Calculated properties

When V<sub>As</sub><sup>0</sup> (next to 2 Al) in Ba<sub>3</sub>AlAs<sub>3</sub> in Cmce (supercell of 28 atoms) is calculated with PBE (remark: doubtful), the net magnetic moment of the simulation cell (spin only) is 0.000 μ_B and the maximum atom-resolved spin moment is 0.000 μ_B.
When C<sub>N</sub> (site 3 of 6) in InGa<sub>3</sub>Al<sub>2</sub>N<sub>6</sub> in P3m1 (1 of 18 replaced) is calculated with PW91 (remark: doubtful: the moment doesn't fit the electron count, so bands are partly filled on this k-mesh), the net magnetic moment of the simulation cell (spin only) is 0.750 μ_B and the maximum atom-resolved spin moment is 0.280 μ_B.
We ran PBE+D3 on As<sub>S</sub> (site 3 of 5) in Zn<sub>6</sub>S<sub>5</sub>Se in P3m1 (1 of 20 replaced) (remark: doubtful: the moment doesn't fit the electron count, so bands are partly filled on this k-mesh) and found that its net magnetic moment of the simulation cell (spin only) is 0.513 μ_B and its maximum atom-resolved spin moment is 0.233 μ_B.
When Cu<sub>Ca</sub> in calcite (CaCO<sub>3</sub>) (25% Cu substitution) is calculated with PBE+U, the net magnetic moment of the simulation cell (spin only) is 1 μ_B and the maximum atom-resolved spin moment is 0.718 μ_B.
We ran PBE+D3(BJ) on Al<sub>P</sub><sup>0</sup> (next to 4 Ga) in ordered Ga<sub>0.75</sub>Al<sub>0.25</sub>P in Pmm2 (supercell of 32 atoms) (remark: doubtful: the moment doesn't fit the electron count, so bands are partly filled on this k-mesh) and found that its net magnetic moment of the simulation cell (spin only) is 0.889 μ_B and its maximum atom-resolved spin moment is 0.276 μ_B.
We ran LDA on V<sub>W</sub><sup>0</sup> in ReO3-type WO<sub>3</sub> (supercell of 32 atoms) and found that its net magnetic moment of the simulation cell (spin only) is 6 μ_B and its maximum atom-resolved spin moment is 0.781 μ_B.
When C<sub>N</sub> (site 2 of 4) in ordered In<sub>0.75</sub>Ga<sub>0.25</sub>N in P3m1 (25% C substitution) is calculated with PBEsol (remark: doubtful), the net magnetic moment of the simulation cell (spin only) is 0.206 μ_B and the maximum atom-resolved spin moment is 0.058 μ_B.
We ran LDA on V<sub>In</sub><sup>0</sup> (site 1 of 3) in In<sub>3</sub>AlP<sub>3</sub>As in Pm (supercell of 32 atoms) (remark: doubtful: the moment doesn't fit the electron count, so bands are partly filled on this k-mesh) and found that its net magnetic moment of the simulation cell (spin only) is 1.164 μ_B and its maximum atom-resolved spin moment is 0.540 μ_B.